{"compound": "BaRuP", "space_group": "P2₁3", "method": "r²SCAN+rVV10", "theoretical density [g/cm3]": 6.56, "energy relative to competing phases [meV per atom]": 247, "cohesive energy [eV/atom]": 4.88, "total DOS at the Fermi energy [per eV per atom]": 0.92}
{"compound": "CrTiVO6", "space_group": "P42nm", "method": "DFT-PBE", "theoretical density [g/cm3]": 4.48, "energy relative to competing phases [meV per atom]": 72, "cohesive energy [eV/atom]": 6.15, "total DOS at the Fermi energy [per eV per atom]": 0.02}